First-principles data

non-crystalline InGaZnO$_{4}$ formed by cooling at 270 kelvin per picosecond, O atom (neighbours Ga at 1.83 Å (which has 4 O), Zn at 1.93 Å (4 O), In at 2.14 Å (4 O); 2.96 Å from the defect) at an O vacancy holding one H (charge 0; as H on metal; the missing O was bonded to 2 In and 2 Zn; nearest metals Zn at 1.7 Å, Zn at 1.8 Å, Ga at 2.7 Å, In at 2.7 Å and Ga at 3.3 Å)
functional: r2SCAN meta-GGA
remark: not checked against measurements; a learned potential made the glass; it may ionize in a larger cell; this form is never the stable one in HSE06
isotropic hyperfine interaction constant of the ¹⁷O nucleus: -121 MHz
smallest-magnitude principal component of the oxygen-17 hyperfine interaction: -104 MHz
¹⁷O hyperfine principal value (intermediate in magnitude): -105 MHz
largest-magnitude principal value of the ¹⁷O hyperfine tensor: -155 MHz

a-InZnO (In:Zn = 1:1), O atom (neighbours Zn at 1.99 Å (which has 4 O), Zn at 2.01 Å (4 O), In at 2.01 Å (3 O); 3.89 Å from the defect) at an O vacancy holding one H (charge 0; as H on metal; the missing O was bonded to 1 In and 2 Zn; nearest metals Zn at 1.6 Å, In at 2.1 Å, Zn at 2.3 Å, In at 2.9 Å and Zn at 3.4 Å)
functional: r2SCAN meta-GGA
remark: not checked against measurements; a learned potential made the glass; this form is never the stable one in HSE06
isotropic hyperfine interaction constant of the ¹⁷O nucleus: -20.8 MHz
smallest-magnitude principal component of the oxygen-17 hyperfine interaction: -8.2 MHz
¹⁷O hyperfine principal value (intermediate in magnitude): -8.8 MHz
largest-magnitude principal value of the ¹⁷O hyperfine tensor: -45.5 MHz